Calculated properties

orthorhombic MoSi<sub>3</sub>C<sub>4</sub> (Pmm2), Ga-for-Si substitution (Ga<sub>Si</sub>) (site 2 of 2), 16.7% Ga by BEEF-vdW -> density of states within about 0.4 eV of the Fermi level 0.359 states/eV per atom
Au2AgAlTe4 (I-42m), Bi substituting for Au, 1 in 8 by r2SCAN+rVV10 -> density of states within about 0.4 eV of the Fermi level 0.484 states/eV per atom
monoclinic Ca<sub>3</sub>Au<sub>9</sub>Sn<sub>2</sub> (C2/m), Zr-for-Ca substitution (Zr<sub>Ca</sub>) (18-fold site), 1 in 6 by SG4 -> density of states within about 0.4 eV of the Fermi level 0.418 states/eV per atom
rhombohedral Nb<sub>2</sub>Cr<sub>3</sub>Fe (R-3m), Ta-for-Nb substitution (Ta<sub>Nb</sub>), 1 in 8 by SOGGA -> density of states within about 0.4 eV of the Fermi level 1.215 states/eV per atom, spin polarisation near the Fermi level 10.50 %, net spin moment of the cell 8.504 μB, largest spin moment on one atom 1.426 μB
rhombohedral Hf<sub>3</sub>Zr<sub>4</sub>N<sub>7</sub> (R3), O-for-N substitution (O<sub>N</sub>) (site 2 of 3), 1 in 14 by HSE -> density of states within about 0.4 eV of the Fermi level 0.281 states/eV per atom
tetragonal Pt<sub>4</sub>CoCuAl<sub>6</sub> (I4/mmm) by rSCAN -> density of states within about 0.4 eV of the Fermi level 0.332 states/eV per atom
anti-CdI2-type tantalum hemicarbide by HSE -> density of states within about 0.4 eV of the Fermi level 0.182 states/eV per atom
tetragonal VNi<sub>2</sub>Al (P4/mmm), Cu-for-Ni substitution (Cu<sub>Ni</sub>), 1 in 16 by HSE -> density of states within about 0.4 eV of the Fermi level 0.603 states/eV per atom
MoPd6Zn (P4/mmm) by BEEF-vdW -> density of states within about 0.4 eV of the Fermi level 0.704 states/eV per atom
hexagonal Zr<sub>3</sub>MnAl<sub>3</sub>Si<sub>2</sub> (P-62m), neutral Zr antisite on the Si site (Zr<sub>Si</sub>), 27-atom cell by HISS -> density of states within about 0.4 eV of the Fermi level 0.291 states/eV per atom
Hf4CN (I41md), B substituting for N, 1 in 6 by GGA-PBEsol -> density of states within about 0.4 eV of the Fermi level 0.521 states/eV per atom
monoclinic MnRu<sub>4</sub>Ir (Pm) by TASK -> density of states within about 0.4 eV of the Fermi level 0.889 states/eV per atom, spin polarisation near the Fermi level 11.20 %, largest spin moment on one atom 3.588 μB
tetragonal Ti<sub>3</sub>VC<sub>2</sub>N<sub>2</sub> (P4/mmm), neutral vanadium vacancy defect (Va<sub>V</sub>), 32-atom cell by HSE -> density of states within about 0.4 eV of the Fermi level 0.281 states/eV per atom
cubic Ca<sub>3</sub>GaO (Pm-3m) by r2SCAN+SOC -> density of states within about 0.4 eV of the Fermi level 0.530 states/eV per atom
AgCu4Al3 (Pmma), Au substituting for Ag, 1 in 4 by r²SCAN -> density of states within about 0.4 eV of the Fermi level 0.222 states/eV per atom
orthorhombic Ti<sub>4</sub>AgIn<sub>3</sub> (Fmmm), Al-for-In substitution (Al<sub>In</sub>) (next to 4 Ag and 8 Ti), 1 in 12 by GGA-PBEsol -> density of states within about 0.4 eV of the Fermi level 1.025 states/eV per atom
orthorhombic YCuMnTe<sub>3</sub> (Cmcm) by MVS -> density of states within about 0.4 eV of the Fermi level 0.062 states/eV per atom, spin polarisation near the Fermi level 27.68 %, largest spin moment on one atom 4.334 μB
Pt2CuAl (Pmmm), neutral Pt vacancy, 32-atom cell by r2SCAN+SOC -> density of states within about 0.4 eV of the Fermi level 0.262 states/eV per atom
monoclinic Hf<sub>6</sub>Zr<sub>2</sub>C<sub>3</sub>N<sub>5</sub> (Cm), neutral Zr antisite on the Hf site (Zr<sub>Hf</sub>) (site 1 of 6), 48-atom cell by SOGGA -> density of states within about 0.4 eV of the Fermi level 0.250 states/eV per atom
tetragonal Co<sub>2</sub>B (dicobalt boride) (I4/mcm), Ge-for-Co substitution (Ge<sub>Co</sub>), 1 in 16 by GGA-PBEsol -> density of states within about 0.4 eV of the Fermi level 0.978 states/eV per atom, spin polarisation near the Fermi level -39.67 %, net spin moment of the cell 11.25 μB, largest spin moment on one atom 1.180 μB
orthorhombic Nb<sub>2</sub>V<sub>3</sub>W<sub>3</sub> (Cmmm) by HSE -> density of states within about 0.4 eV of the Fermi level 0.850 states/eV per atom, highest zone-centre vibration of the computed cell 301.4 cm⁻¹, energy of mixing from V5W3 and Nb5W3 in the Cmmm structure 48.31 meV/atom
tetragonal Sr<sub>2</sub>MgZn (P4/mmm), Li-for-Zn substitution (Li<sub>Zn</sub>), 25% Li by HSE -> density of states within about 0.4 eV of the Fermi level 0.740 states/eV per atom
Mg4AuCu (I422), neutral Mg-on-Cu antisite, 48-atom cell by SOGGA -> density of states within about 0.4 eV of the Fermi level 0.351 states/eV per atom
orthorhombic PdPt<sub>2</sub>Ni<sub>5</sub> (Cmmm) by r²SCAN -> density of states within about 0.4 eV of the Fermi level 1.137 states/eV per atom, spin polarisation near the Fermi level -68.12 %, largest spin moment on one atom 0.890 μB